DFT results

Formula, Symmetry, Case, Functional, Remark, Result, experiment
ScAlN2, "Pmmn, #59", -, DFT (r2SCAN), -, enthalpy of formation -1.72 eV atom⁻¹, -
Ca2SF2, P-3m1, -, PET-MAD-S 1.6+D3(BJ) (machine-learned potential), -, volume per atom 17.1 Å³/atom, -
TaP, "Pnma, #62", -, PET-OMAD-S (machine-learned potential), -, wavenumber of the lowest-lying optical phonon at the Brillouin zone centre (negative if imaginary) 100.4 cm⁻¹, -
TaRuNiCu, "Pmmm, #47", -, DFT-PBEsol, -, transverse elastic wave velocity in the polycrystal 2.940 km/s; Debye temperature (elastic) 415.7 K, -
CsRbLi2Te2, "P4mm, #99", -, DFT-PBEsol, -, harmonic average of the effective mass of holes over crystal directions 0.701 mₑ; shear modulus (VRH average) 10.09 GPa; polycrystalline Young's modulus (Hill) 25.50 GPa; elastic stiffness constant C11 35.90 GPa; elastic stiffness constant C12 8.50 GPa, -
Cd5MgS5Se, "P3m1, #156", -, hybrid DFT (HSE06), -, calculated min. direct gap 2.354 eV, -
HgZn3Se3Te, "R3m, #160", -, hybrid DFT (HSE06), -, volume per atom 26.1 Å³/atom, -
Pd3Cu2Ge, Cmmm, -, DFT (r2SCAN), -, density of states within about 0.2 eV of the Fermi energy 0.267 states/eV per atom; shear modulus (VRH average) 54.43 GPa; polycrystalline Young's modulus (Hill) 147.6 GPa; Poisson's ratio (Voigt–Reuss–Hill average) 0.355; longitudinal wave speed cL in a polycrystal 4.808 km/s; transverse elastic wave velocity in the polycrystal 2.278 km/s, -
NaCd2InSeS3, "Cm, #8", -, PET-MAD-S 1.6 (machine-learned potential), -, volume per atom 26.7 Å³/atom, -
orthorhombic SiS2, -, -, CAM-B3LYP, -, calculated E_gap 6.83 eV, -
calcite (CaCO3), -, 5 GPa, DFT (r2SCAN), -, length of lattice vector a 4.979 angstrom; c lattice constant 16.31 angstrom; theoretical density 2.848 g/cm3; mean nearest-neighbour (NN) spacing 1.492 angstrom; shortest bond length from C to its first coordination sphere 1.287 angstrom; longest C bond length in the first coordination shell 1.287 angstrom, "CaCO3 (calcite, R-3c) at ambient pressure: a = 5.019 Å (natural grey vein calcite, minor impurities), density 2.711 g/cm³ (298 K)"
CrMo2Ir6Zn3, "Cmmm, #65", -, optB86b-vdW, doubtful: it includes the strain energy of another functional's geometry, enthalpy of formation -0.27 eV atom⁻¹, -
Hf2Nb4CN5, "P3m1, #156", -, PET-MAD-S 1.6 (machine-learned potential), -, elastic stiffness constant C44 158.9 GPa; Poisson's ratio (Voigt–Reuss–Hill average) 0.297; longitudinal wave speed cL in a polycrystal 6.271 km/s; transverse elastic wave velocity in the polycrystal 3.368 km/s; Debye temperature (elastic) 500.0 K, -
ZrNBr, "R-3m, #166", -, HSE06+D3(BJ), -, calculated min. direct gap 3.082 eV, -
BeCdSn2Sb4, "I-42m, #121", -, MACE-MPA-0 (machine-learned potential), -, volume per atom 31.7 Å³/atom, -
NaIrS2, "P-3m1, #164", -, PET-OMat-S (machine-learned potential), -, "wavenumber of the lowest-lying optical phonon at the Brillouin zone centre (negative if imaginary) 109.6 cm⁻¹; directionally averaged lattice thermal conductivity κL at room temperature 14.21 W/(m·K); in-plane (⊥ c) lattice thermal conductivity at room temperature 20.16 W/(m·K); κL,c(300 K) 2.312 W/(m·K); average lattice thermal conductivity of the isotopically pure crystal at room temperature 14.32 W/(m·K)", -
Ti6Cd2Cu, "Fmmm, #69", "+2.25% strain along the [010] axis, no transverse cell relaxation", hybrid DFT (HSE06), -, calculated E_gap 0.00 eV, -
rutile SnO2, P42/mnm, +1.2% shear strain between [001] and [110], hybrid DFT (HSE06), -, calculated min. direct gap 2.925 eV; total energy per atom referenced to zero strain 0.548 meV atom⁻¹; τ 1.217 GPa, SnO2 (P42/mnm): band gap 3.6 eV (n-type)
Ta2Nb3V, R-3m, -, hybrid DFT (HSE06), -, enthalpy of formation 0.02 eV atom⁻¹, -
K3ScBr6, "C2/m, #12", -, DFT-PBEsol, -, average electronic part of the relative permittivity 3.049; orientationally averaged refractive index in the long-wavelength limit 1.746, -
Al3PAsSb, C222, -, rev-vdW-DF2, -, calculated min. direct gap 0.873 eV, -
InAl2NP2, P3m1, -, DFT-PBEsol, -, enthalpy of formation -0.43 eV atom⁻¹, -
NbAu, "Pmma, #51", at the lattice parameters of NbPt, hybrid DFT (HSE06), -, wavenumber of the lowest-lying optical phonon at the Brillouin zone centre (negative if imaginary) 77.24 cm⁻¹, -
LaCuP, "I41md, #109", at the lattice parameters of LaRhP, hybrid DFT (HSE06), -, density of states within about 0.2 eV of the Fermi energy 0.533 states/eV per atom, -
ZrHf2SSe5, "P3m1, #156", under uniaxial strain of -0.5% in the [11-20] direction, DFT (r2SCAN), -, calculated min. direct gap 1.207 eV, -
TaNbAs2, "Imm2, #44", -, hybrid DFT (HSE06), doubtful: it includes the strain energy of another functional's geometry, enthalpy of formation -0.81 eV atom⁻¹, -
SrPb5Te6, "C2/m, #12", -, AM05, -, calculated E_gap 1.05 eV, -
HfCu2Zn, "P4/mmm, #123", -, DFT (r2SCAN), "doubtful: the k-mesh, or the interpolation on it, may be too coarse", length of lattice vector a 4.085 angstrom; c lattice constant 3.589 angstrom, -
La2Rh3Au, "R-3m, #166", -, DFT-PBEsol, -, ρ(300 K) 42.8 μΩ-cm, -
AlIn3P4, "P-43m, #215", under uniaxial strain of -1% in the [111] direction, DFT-PBEsol, doubtful, εs 12.9, -
fluorite-type PtSn2, "Fm-3m, #225", -, DFT (LDA), -, density of states within about 0.2 eV of the Fermi energy 0.342 states/eV per atom; mean carrier speed at the Fermi energy 8.807 10⁵ m/s; shear modulus (VRH average) 27.80 GPa; polycrystalline Young's modulus (Hill) 77.16 GPa; elastic stiffness constant C11 159.9 GPa; elastic stiffness constant C12 91.45 GPa, -
RhAs2, "P21/c, #14", -, HSEsol, -, calculated min. direct gap 0.767 eV, "optical gap 1.15 eV (powder, 298 K, diffuse reflectance)"